DFT results

When an isolated sheet of GaSe is calculated with LDA (remark: without LO-TO splitting), the highest optical phonon frequency at Γ is 313 cm^-1.
When RbPb2PBr2 (P-6m2) (-2% biaxial strain in the (0001) plane) is calculated with PBEsol (remark: doubtful: the gap is so narrow that the bands may be crossed or inverted), the theoretical lowest direct band-gap energy E_dir is 0.361 eV.
We ran PBEsol on MnSe (P6₃/mmc, No. 194) (at 8 gigapascals) (remark: not the ground state) and found that its net magnetization is 1.5 μ_B/atom.
We ran GW (G₀W₀@PBE) on cubic perovskite RbCaF₃ and found that its theoretical bandgap is 10.1 eV. As measured, RbCaF3 (Pm-3m) has a band gap of 10.8 eV (perovskite, impurity luminescence excitation spectrum).
When PtAl2 (P4/mmm) is calculated with PBEsol, the calculated density is 7.927 g/cm3, the mean nearest-neighbour (NN) spacing is 2.568 angstrom, the lattice parameter a is 4.191 angstrom, the length of lattice vector c is 2.970 angstrom and the ⟨d⟩ from the Pt site to its 10 NNs is 2.649 angstrom. Experimentally, PtAl2 (Fm-3m) has a density of 7.963 g/cm³ (X-ray).
We ran PBE on an isolated sheet of PtSSe (isotropic in-plane strain of +2%) and found that its ionization energy is 5.9 eV.
We ran r2SCAN on ordered Sr₀.₅Ca₀.₅Ti₀.₅Zr₀.₅O₃ (F4̄3m, No. 216) and found that its volume is 13 Å3/atom.
We ran PBE on SnCl₄ (P2/c, No. 13) (lattice parameters set to ZrCl₄ values) (remark: doubtful) and found that its reciprocal of the direction-averaged inverse hole effective mass is 2.243 m0.